formula; space group; system; method; remark; result
amorphous indium gallium oxide with an atomic In:Ga ratio of 1:2; -; "Ga atom (bonded to 4 O; 3.87 Å from the defect) at interstitial H (charge -1; as a hydroxyl; nearest metals Ga at 2.3 Å, Ga at 2.4 Å, Ga at 2.6 Å, Ga at 3.0 Å and In at 3.3 Å)"; r²SCAN; "not checked against measurements; a learned potential made the glass; metals trap two of the electrons, and in HSE06 such forms are almost never as stable as charge +1; without the cell's charged background, about 0.2 eV higher per unit of positive charge; with the core hole its sign may differ"; "initial-state chemical shift of the Ga 1s binding energy from its mean in the defect-free film -0.17 eV; initial-state gallium 1s core-electron binding energy minus that of the same atom without the defect -0.09 eV"
hydroxylated β-Ga2O3(010), with 5.8 terminal OH and 5.8 bridging OH per nm²; -; "surface O atom (bonded to 2 Ga, and to Zr of the adsorbate; 1.7 Å below the adsorbate-free surface's top heavy atom) beside the adsorbed product of the step O-H* + ZrCl4 → O-ZrCl3* + HCl, coverage 0.73 per nm²"; r²SCAN on r²SCAN+rVV10 geometries; the product may have lower forms; "ground-state QTAIM charge of O -1.29 e; Q_Bader of O (final state, incl. core-hole charge) -0.78 e"
reaction Ti(CH3CH(CH3)O)* + H* → Ti* + CH3CH(CH3)OH* on Si/Ti-terminated C54-TiSi2(131) (axes a < b < c); -; -; harmonic transition-state theory on r²SCAN+rVV10//rev-vdW-DF2; "the same calculation in rev-vdW-DF2 missed its lab check on barriers; the saddle is only one stage's, and another may be higher; DFT didn't follow the whole path"; "log10 of the site-normalized forward rate constant in s⁻¹ at unit coverages, 200 °C -13.4; log10 of the site-normalized forward rate constant in s⁻¹ at unit coverages, 300 °C -8.7; log10 of the site-normalized forward rate constant in s⁻¹ at unit coverages, 400 °C -5.4; log10 of the reverse reaction rate per site in s⁻¹ at unit coverages and 300 °C 3.5"
cubic Sc2O3; Ia-3; Li on Sc's site, on the 8a site with 6 O neighbours at a mean 2.12 Å; r²SCAN with HSE06 band edges + a polaron self-interaction correction; -; "zero-phonon line energy E_ZPL for capture of an electron by the defect with charge -1 4.38 eV; relaxation energy for electron capture in charge state -1 1.13 eV; average phonon energy for electron capture in charge state -1 61 meV; lower-bound estimate of the Huang–Rhys parameter S for electron trapping in charge state -1 18.6; classical energy barrier to non-radiative electron capture by the defect in charge state -1 2.34 eV; spectral width of the emission at T = 300 K (e⁻ capture, initial q = -1) 0.68 eV"
HfZrO4; #65; zirconium-site copper, with the pure elements as reservoirs; HSE06; "a hybrid suits this metal reservoir poorly; not checked against measurements"; "ΔEf(q = -2) with the Fermi energy at the VBM 14.42 eV; ΔEf(q = -3) with the Fermi energy at the VBM 18.38 eV"
single free layer of graphene; -; one impact of a neutral 25 eV Ar atom, incident along the normal, aimed at a point 0.1 Å from the highest C atom, on a line that passes 0.10 Å from C at the top and 1.36 Å from C at the top, slab at 0 K; r²SCAN molecular dynamics; one trajectory, not a mean; "largest depth attained by Ar along the inward normal from the uppermost host atom (negative above it) -0.75 Å; smallest projectile–C internuclear distance during the collision 1.52 Å; largest recoil energy imparted to any one carbon atom of the target 2.92 eV"
alpha-Al2O3; #167; aluminum-site magnesium adjacent to aluminum-site zinc, in its lowest form at each charge; DD-r²SCAN; not checked against measurements; "relaxation volume at charge +1, Fermi level at the top of the valence band 11.9 Å³; relaxation volume of the defect with charge +1, electron chemical potential at the CBM 19.9 Å³"
cubic OsAl; #221; aluminum-site indium; r²SCAN; not checked against measurements; In impurity formation energy, referenced to bulk In and bulk Al 2.61 eV
cubic RuAl; #221; vacancy-mediated tungsten diffusion, starting from W on Ru's site and a vacancy of Ru, whose lowest pair has W moved to Al's site; RPBE on r²SCAN geometries; "not checked against measurements; the host rearranges differently round the pair and the lone vacancy"; solute–vacancy binding energy (positive = attractive) 0.72 eV
4H-SiC; -; silicon-site vanadium, 4H polytype, charge -1, spin 1, on the quasi-cubic site of Si, about C3v symmetry; r²SCAN on HSE06 geometries; -; "total spin population on the C atoms 0.03 electrons; total spin population on the Si atoms 0.15 electrons; total spin population on the V atoms 1.81 electrons"
low quartz (SiO2); -; oxygen-site nitrogen adjacent to interstitial lithium, net spin 1 μB at charge +1 and 0 μB at charge 0; DD-r²SCAN; -; "(1+/0) level relative to the valence band maximum 4.16 eV; (1+/0) level's depth below the conduction band minimum 6.42 eV"
reaction [GaBr2(H2O)4]⁺ (octahedral, singlet) → [GaBr2(H2O)3]⁺ (trigonal bipyramidal, singlet) in water; -; balanced by liquid water; r²SCAN-D4/SMD//B3LYP-D4 with no outer waters; not checked against measurements; standard free energy change ΔG° at 25 °C 8.3 kJ mol⁻¹